Formula & System & Functional & Remark & Result \\
\hline
gas-phase protolysis RhCp(CO)2 + CH3C(O)OH → Rh(CH3C(O)O)(CO)2 + CpH & - & transition-state theory with Eckart tunneling on r2SCAN-D4//ωB97X-D3(BJ) & the same calculation in ωB97M-V missed its lab check on rates; part of the path wasn't followed, so the barrier may be higher & log₁₀[k$_∞$(100 °C)/(cm³ molec⁻¹ s⁻¹)] -24.2; log₁₀[k$_∞$(200 °C)/(cm³ molec⁻¹ s⁻¹)] -22.4; log₁₀[k$_∞$(300 °C)/(cm³ molec⁻¹ s⁻¹)] -21.2; log₁₀[k$_∞$(400 °C)/(cm³ molec⁻¹ s⁻¹)] -20.2 \\
gas-phase oxidative addition Rh(hfac)(CO) + CH$_4$ → RhH(hfac)(CH$_3$)(CO) & hfac: hexafluoroacetylacetonate & transition-state theory with Eckart tunneling on PW6B95-D3(BJ)//ωB97X-D3(BJ) & the same calculation in ωB97M-V missed its lab check on rates; overstated, as the saddle lies below the reactants; may be far slower at low pressure & log₁₀[k$_∞$(100 °C)/(cm³ molec⁻¹ s⁻¹)] -11.2; log₁₀[k$_∞$(200 °C)/(cm³ molec⁻¹ s⁻¹)] -11.5; log₁₀[k$_∞$(300 °C)/(cm³ molec⁻¹ s⁻¹)] -11.8; log₁₀[k$_∞$(400 °C)/(cm³ molec⁻¹ s⁻¹)] -11.9 \\
the gas-phase protolysis SiH2Cl2 + CH3CH2OH → SiHCl2OCH2CH3 + H2 & - & transition-state theory with Eckart tunneling on PBE0-D3(BJ)//ωB97X-D3(BJ) & the same calculation in ωB97M-V missed its lab check on rates & log₁₀[k$_∞$(100 °C)/(cm³ molec⁻¹ s⁻¹)] -28.2; log₁₀[k$_∞$(200 °C)/(cm³ molec⁻¹ s⁻¹)] -25.5; log₁₀[k$_∞$(300 °C)/(cm³ molec⁻¹ s⁻¹)] -23.7; log₁₀[k$_∞$(400 °C)/(cm³ molec⁻¹ s⁻¹)] -22.4 \\
protonolysis reaction BCl$_2$I(g) + HI(g) → BClI$_2$(g) + HCl(g) & - & transition-state theory with Eckart tunneling on PW6B95-D3(BJ)//ωB97X-D3(BJ) & the same calculation in ωB97M-V missed its lab check on rates & log₁₀[k$_∞$(100 °C)/(cm³ molec⁻¹ s⁻¹)] -27.0; log₁₀[k$_∞$(200 °C)/(cm³ molec⁻¹ s⁻¹)] -24.1; log₁₀[k$_∞$(300 °C)/(cm³ molec⁻¹ s⁻¹)] -22.1; log₁₀[k$_∞$(400 °C)/(cm³ molec⁻¹ s⁻¹)] -20.7 \\
gas-phase oxidative addition CuCp + H2O → CuHCp(OH) & - & transition-state theory with Eckart tunneling on ωB97M-V//ωB97X-D3(BJ) & this method missed its lab check on rates; may be far slower at low pressure & log₁₀[k$_∞$(100 °C)/(cm³ molec⁻¹ s⁻¹)] -26.3; log₁₀[k$_∞$(200 °C)/(cm³ molec⁻¹ s⁻¹)] -23.3; log₁₀[k$_∞$(300 °C)/(cm³ molec⁻¹ s⁻¹)] -21.4; log₁₀[k$_∞$(400 °C)/(cm³ molec⁻¹ s⁻¹)] -19.9 \\
the gas-phase ligand exchange AlH2(CH3) + SiH4 → AlH3 + SiH3CH3 & - & transition-state theory with Eckart tunneling on ωB97M-V//ωB97X-D3(BJ) & not checked against measurements & log₁₀[k$_∞$(100 °C)/(cm³ molec⁻¹ s⁻¹)] -27.2; log₁₀[k$_∞$(200 °C)/(cm³ molec⁻¹ s⁻¹)] -24.3; log₁₀[k$_∞$(300 °C)/(cm³ molec⁻¹ s⁻¹)] -22.3; log₁₀[k$_∞$(400 °C)/(cm³ molec⁻¹ s⁻¹)] -20.9 \\
the gas-phase protolysis Sn(CH3)2F2 + HF → Sn(CH3)F3 + CH4 & - & transition-state theory with Eckart tunneling on CCSD(T)//ωB97X-D3(BJ) & the same calculation in ωB97M-V missed its lab check on rates; its basis overbinds saddles with such heavy atoms, so the barrier is probably too low & log₁₀[k$_∞$(100 °C)/(cm³ molec⁻¹ s⁻¹)] -27.8; log₁₀[k$_∞$(200 °C)/(cm³ molec⁻¹ s⁻¹)] -24.7; log₁₀[k$_∞$(300 °C)/(cm³ molec⁻¹ s⁻¹)] -22.7; log₁₀[k$_∞$(400 °C)/(cm³ molec⁻¹ s⁻¹)] -21.2 \\
ligand-exchange pathway from ReCl$_5$ + Zn(C$_2$H$_5$)$_2$ to Re(C$_2$H$_5$)Cl$_4$ + Zn(C$_2$H$_5$)Cl in the gas phase & - & transition-state theory with Eckart tunneling on PBE0-D3(BJ)//ωB97X-D3(BJ) (ωB97X-V for some structures) & not checked against measurements; overstated, as the saddle lies below the reactants; strong spin-orbit coupling is left out & log₁₀[k$_∞$(100 °C)/(cm³ molec⁻¹ s⁻¹)] -13.1; log₁₀[k$_∞$(200 °C)/(cm³ molec⁻¹ s⁻¹)] -13.6; log₁₀[k$_∞$(300 °C)/(cm³ molec⁻¹ s⁻¹)] -13.9; log₁₀[k$_∞$(400 °C)/(cm³ molec⁻¹ s⁻¹)] -14.1 \\
the gas-phase protolysis RuF5 + HCOOH → Ru(HCOO)F4 + HF & - & transition-state theory with Eckart tunneling on CCSD(T)//ωB97X-D3(BJ) & the same calculation in ωB97M-V missed its lab check on rates; overstated, as the saddle lies below the reactants; its basis overbinds saddles with such heavy atoms, so the barrier is probably too low & log₁₀[k$_∞$(100 °C)/(cm³ molec⁻¹ s⁻¹)] -9.4; log₁₀[k$_∞$(200 °C)/(cm³ molec⁻¹ s⁻¹)] -9.4; log₁₀[k$_∞$(300 °C)/(cm³ molec⁻¹ s⁻¹)] -9.6; log₁₀[k$_∞$(400 °C)/(cm³ molec⁻¹ s⁻¹)] -10.0 \\
gas-phase abstraction Mo(PhMe)2 + CH3 → Mo(cyclo[C(CH2)CHCHCHCHCH])(PhMe) + CH4 & - & transition-state theory with Eckart tunneling on PBE0-D3(BJ)//ωB97X-D3(BJ) & not checked against measurements & log₁₀[k$_∞$(100 °C)/(cm³ molec⁻¹ s⁻¹)] -17.4; log₁₀[k$_∞$(200 °C)/(cm³ molec⁻¹ s⁻¹)] -16.6; log₁₀[k$_∞$(300 °C)/(cm³ molec⁻¹ s⁻¹)] -16.1; log₁₀[k$_∞$(400 °C)/(cm³ molec⁻¹ s⁻¹)] -15.6 \\
protonolysis reaction MoCl$_3$F$_2$(g) + HF(g) → MoCl$_2$F$_3$(g) + HCl(g) & - & transition-state theory with Eckart tunneling on r2SCAN-D4//ωB97X-D3(BJ) & the same calculation in ωB97M-V missed its lab check on rates; overstated, as the saddle lies below the reactants & log₁₀[k$_∞$(100 °C)/(cm³ molec⁻¹ s⁻¹)] -10.9; log₁₀[k$_∞$(200 °C)/(cm³ molec⁻¹ s⁻¹)] -11.4; log₁₀[k$_∞$(300 °C)/(cm³ molec⁻¹ s⁻¹)] -11.7; log₁₀[k$_∞$(400 °C)/(cm³ molec⁻¹ s⁻¹)] -11.8 \\
gas-phase protolysis Pt(acac)2 + CH3CH(CH3)OH → Pt(CH3CH(CH3)O)(acac) + Hacac & Hacac: acetylacetone (enol), acac: acetylacetonate & transition-state theory with Eckart tunneling on r2SCAN-D4//ωB97X-D3(BJ) & the same calculation in ωB97M-V missed its lab check on rates & log₁₀[k$_∞$(100 °C)/(cm³ molec⁻¹ s⁻¹)] -30.2; log₁₀[k$_∞$(200 °C)/(cm³ molec⁻¹ s⁻¹)] -26.5; log₁₀[k$_∞$(300 °C)/(cm³ molec⁻¹ s⁻¹)] -24.4; log₁₀[k$_∞$(400 °C)/(cm³ molec⁻¹ s⁻¹)] -23.0 \\
ligand-exchange pathway from Sn(CH$_3$)$_2$Cl$_2$ + Al(CH$_3$)$_3$ to Sn(CH$_3$)$_3$Cl + Al(CH$_3$)$_2$Cl in the gas phase & - & transition-state theory with Eckart tunneling on PBE0-D3(BJ)//ωB97X-D3(BJ) & not checked against measurements; overstated, as the saddle lies below the reactants & log₁₀[k$_∞$(100 °C)/(cm³ molec⁻¹ s⁻¹)] -16.6; log₁₀[k$_∞$(200 °C)/(cm³ molec⁻¹ s⁻¹)] -16.3; log₁₀[k$_∞$(300 °C)/(cm³ molec⁻¹ s⁻¹)] -16.1; log₁₀[k$_∞$(400 °C)/(cm³ molec⁻¹ s⁻¹)] -15.9 \\
gas-phase protolysis TaH3Cp2 + HCl → TaH2Cp2Cl + H2 & - & transition-state theory with Eckart tunneling on ωB97M-V//ωB97X-D3(BJ) & this method missed its lab check on rates & log₁₀[k$_∞$(100 °C)/(cm³ molec⁻¹ s⁻¹)] -22.5; log₁₀[k$_∞$(200 °C)/(cm³ molec⁻¹ s⁻¹)] -20.4; log₁₀[k$_∞$(300 °C)/(cm³ molec⁻¹ s⁻¹)] -18.9; log₁₀[k$_∞$(400 °C)/(cm³ molec⁻¹ s⁻¹)] -17.9 \\
protonolysis reaction SiCl(CH$_3$)$_2$(NH$_2$)(g) + NH$_3$(g) → SiCl(CH$_3$)(NH$_2$)$_2$(g) + CH$_4$(g) & - & transition-state theory with Eckart tunneling on ωB97M-V//ωB97X-D3(BJ) & this method missed its lab check on rates & log₁₀[k$_∞$(100 °C)/(cm³ molec⁻¹ s⁻¹)] -37.6; log₁₀[k$_∞$(200 °C)/(cm³ molec⁻¹ s⁻¹)] -32.8; log₁₀[k$_∞$(300 °C)/(cm³ molec⁻¹ s⁻¹)] -29.5; log₁₀[k$_∞$(400 °C)/(cm³ molec⁻¹ s⁻¹)] -27.2 \\
gas-phase oxygen transfer Ru(CH3)Cp(CO) + N2O → RuO(CH3)Cp(CO) + N2 & - & transition-state theory with Eckart tunneling on ωB97M-V//ωB97X-D3(BJ) & this method missed its lab check on rates; spin-contaminated; needs a change of spin, so may be far slower; a far lower saddle may exist & log10 of the high-pressure-limit rate constant (cm³ molecule⁻¹ s⁻¹) for the singlet pathway at 100 °C -22.5; log10 of the high-pressure-limit rate constant (cm³ molecule⁻¹ s⁻¹) for the singlet pathway at 200 °C -20.7; log10 of the high-pressure-limit rate constant (cm³ molecule⁻¹ s⁻¹) for the singlet pathway at 300 °C -19.5; log10 of the high-pressure-limit rate constant (cm³ molecule⁻¹ s⁻¹) for the singlet pathway at 400 °C -18.6 \\